## otherwise clean Ge(001)-2×1, reaction Cl* + H* → HCl(g) (recombinative desorption) at facing atoms of two dimer rows (Ge-Cl and Ge-H), 2.56 nm² cell
HSE06-D3(BJ)//r2SCAN+rVV10 results
remark: r2SCAN+rVV10 missed its lab check on barriers
E_act: 1.37 eV
activation energy of the reverse reaction starting from the adsorbed products: 0.23 eV
Ea,overall incl. desorption (largest energy increase from any state to a later one): 1.55 eV

## bare β-Si3N4(0001), reaction ZrCl4 → ZrCl3* + Cl* (dissociative adsorption), 1.50 nm² cell
HSE06-D3(BJ)//r2SCAN+rVV10 results
remark: r2SCAN+rVV10 missed its lab check on barriers; a higher saddle may lie on the way; other bonds change too
activation energy Ea measured from the adsorbed state: 2.37 eV
transition state energy ETS referenced to the non-interacting reactants: -4.12 eV
reverse activation barrier Ea,r: 2.26 eV

## (101) surface of α-cristobalite SiO2 with 4.9 Q³ silanols per nm², reaction O-Ti(OMe)3* + H2O → O-Ti(OH)(OMe)2* + MeOH (co-reactant's ligand exchange; following O-H* + Ti(OMe)4 → O-Ti(OMe)3* + MeOH; the grafted Ti is bonded to one O and one OH of the surface), 1.63 nm² cell
rev-vdW-DF2//r2SCAN+rVV10 results
remark: r2SCAN+rVV10 missed its lab check on barriers
activation energy Ea measured from the adsorbed state: 0.31 eV
transition state energy ETS referenced to the non-interacting reactants: -0.41 eV
Ea,rev (from adsorbed products): 0.16 eV
overall ΔE‡ including the desorption step (greatest rise from any state to any that follows it): 0.85 eV

## Si(110) surface with each topmost Si atom bonded to one H atom, etch step (*Si)(*SiH)2Si• + CH3Cl(g) → (*Si)(*SiH)2SiCl + CH3(g) (the dangling bond taking Cl from CH3Cl), 1.25 nm² cell
HSE06-D3(BJ)//r2SCAN+rVV10 results
remark: this method missed its lab check on barriers; semilocal DFT tends to lower or remove radicals' barriers
Ea (from the adsorbed state): 0.42 eV
transition state energy ETS referenced to the free reactants: 0.18 eV
reverse barrier height measured from the adsorbed product state: 0.76 eV
effective activation energy Ea,eff (largest rise from any state to any subsequent state, desorption included): 0.42 eV

## H-covered AlN(000-1), reaction CH3(g) + H* → CH4(g) (abstraction by a radical) at a surface N atom, H on three top atoms in four, 1.00 nm² cell
RPBE//r2SCAN+rVV10 results
remark: r2SCAN+rVV10 missed its lab check on barriers
activation energy Ea measured from the adsorbed state: 0.44 eV
transition state energy ETS referenced to the non-interacting reactants: 0.47 eV
Ea,rev (from adsorbed products): 0.52 eV

## bare amorphous Al2O3, etch step CH2F2(g) → CH2F (on 1 Al and 1 O) + F (on 1 Al) (CH2F2 breaking its C-F bond), 1.11 nm² cell
RPBE//r2SCAN+rVV10 results
remark: not checked against measurements; one patch of a glass that a learned potential made
Ea (from the adsorbed state): 0.86 eV
transition state energy ETS referenced to the free reactants: 0.63 eV
backward barrier: 2.60 eV

## (2×1)-reconstructed diamond(100), dimer atoms each terminated by one H, etch step (*C)2(*CH)CH + HCl(g) → (*C)(*CH)CHCl + *CH (HCl breaking the C-C back bond), 1.01 nm² cell
r2SCAN+rVV10 results
remark: this method missed its lab check on barriers
Ea (from the adsorbed state): 3.89 eV
transition state energy ETS referenced to the free reactants: 3.75 eV
backward barrier: 0.37 eV
overall activation energy (maximum energy increase from any state to any subsequent state): 3.89 eV

## bare GaP(110), etch step CH3Cl(g) → CH3 (on 1 P) + Cl (on 1 Ga) (CH3Cl breaking its C-Cl bond), 1.25 nm² cell
rev-vdW-DF2//r2SCAN+rVV10 results
remark: not checked against measurements
Ea from the adsorbed state: 0.65 eV
apparent activation barrier relative to the separated reactants: 0.16 eV
barrier height for the reverse reaction: 1.81 eV
overall energy barrier (largest energy rise from any state to any later state): 0.65 eV

## bare anatase TiO2(101), reaction N2H4 → NHNH2* + H* (dissociative adsorption), 1.16 nm² cell
r2SCAN+rVV10 results
remark: this method missed its lab check on barriers; a higher saddle may lie on the way
activation energy Ea measured from the adsorbed state: 1.11 eV
transition state energy ETS referenced to the non-interacting reactants: -0.36 eV
reverse activation barrier Ea,r: 0.20 eV

## clean surface of amorphous HfO2, etch step *HfF + HF(g) → *HfF-F + H (on 1 O), where F is shared with Hf (HF splitting its H-F bond; once the site has reacted with 1 HF), 1.19 nm² cell
RPBE//r2SCAN+rVV10 results
remark: not checked against measurements; one patch of a glass that a learned potential made
Ea from the adsorbed state: 0.60 eV
apparent activation barrier relative to the separated reactants: 0.44 eV
barrier height for the reverse reaction: 0.16 eV

## amorphous Si2N2O surface bearing 1.7 NH2 groups, 3.4 OH groups and 3.4 NH groups per square nanometer, etch step (*NH)(*O)SiF2 + HF(g) + H2O(g) → (*NH)SiF3 + *OH + H2O(g) (HF breaking the Si-O back bond, with H2O as the proton's relay; once the site has reacted with 1 HF), at the Si that starts bonded to F at 1.58, F at 1.60, O at 1.62 and N at 1.68 Å, whose 1.62 Å bond breaks, 1.18 nm² cell
rev-vdW-DF2//r2SCAN+rVV10 results
remark: r2SCAN+rVV10 missed its lab check on barriers; a higher saddle may lie on the way; a lower path may exist; its edge-sharing tetrahedra may be unusually reactive; one patch of a glass that a learned potential made; one site of one small amorphous model; the saddle covers only a later part of the step; the surface is metastable, as it has a lower form
Ea (from the adsorbed state): 2.99 eV
transition state energy ETS referenced to the free reactants: 1.35 eV

## (110)-oriented ZnF2 surface, ligand transfer F* + BBr3 → Br* + BFBr2, which hands Br to a top Zn atom (originally bonded to 5 F), 1.65 nm² cell
rev-vdW-DF2//r2SCAN+rVV10 results
remark: r2SCAN+rVV10 missed its lab check on barriers; a higher saddle may lie on the way; a lower path may exist
Ea from the adsorbed state: 0.34 eV
apparent activation barrier relative to the separated reactants: -0.95 eV
Ea,rev (from the adsorbed products): 0.13 eV

## hydroxylated monoclinic ZrO2(-111), with 4.5 bridging OH per nm², reaction O-Zr(NEt2)3* + H2O → O-Zr(NEt2)2(OH)* + HNEt2 (co-reactant's ligand exchange; following O-H* + Zr(NEt2)4 → O-Zr(NEt2)3* + HNEt2; the grafted Zr is bonded to two O of the surface), 1.33 nm² cell
r2SCAN+rVV10 results
remark: this method missed its lab check on barriers; the barrier may be largely the molecule's release from another site
activation energy Ea measured from the adsorbed state: 1.30 eV
transition state energy ETS referenced to the non-interacting reactants: 0.01 eV

## adsorbate-free GaAs(110), reaction GaCl3(g) → GaCl2* + Cl* (dissociative adsorption; GaCl2 goes to the Ga atom and Cl to the As atom) at two top atoms that face each other across a trough (bare Ga and bare As), 1.35 nm² cell
rev-vdW-DF2//r2SCAN+rVV10 results
remark: r2SCAN+rVV10 missed its lab check on barriers; a higher saddle may lie on the way
Ea from the adsorbed state: 2.01 eV
relative energy of the transition state (zero = separated reactants): 0.01 eV
reverse activation barrier Ea(rev): 0.65 eV

## hydroxylated In2O3 (bixbyite) (111), 3.4 bridging OH/nm^2, reaction OH* + NH3 → NH2* + H2O (surface group's replacement), 1.78 nm² cell
ωB97M-V//r2SCAN+rVV10 results
remark: not checked against measurements; the barrier may be largely the molecule's release from another site
Ea from the adsorbed state: 1.03 eV
relative energy of the transition state (zero = separated reactants): -0.04 eV
activation energy of the reverse reaction starting from the adsorbed products: 0.41 eV
Ea,overall incl. desorption (largest energy increase from any state to a later one): 1.36 eV

## wurtzite-phase ZnO(0001) ALD starting surface with 5.6 bridging hydroxyls (OH) per nm², reaction O-In(NMe2)2* + H2O → O-In(NMe2)(OH)* + HNMe2 (co-reactant's ligand exchange; following O-H* + In(NMe2)3 → O-In(NMe2)2* + HNMe2; the grafted In is bonded to one O and one OH of the surface), 1.08 nm² cell
RPBE//r2SCAN+rVV10 results
remark: r2SCAN+rVV10 missed its lab check on barriers; a barrierless path may exist; the polar slab has an unscreened field; the reference surface relaxed to a lower form
E_act, greatest rise from an energy minimum to a first-order saddle point: 0.35 eV
relative energy of the transition state (zero = separated reactants): -0.26 eV
Eb,rev from an intermediate state: 0.28 eV
Ea,overall incl. desorption (largest energy increase from any state to a later one): 0.91 eV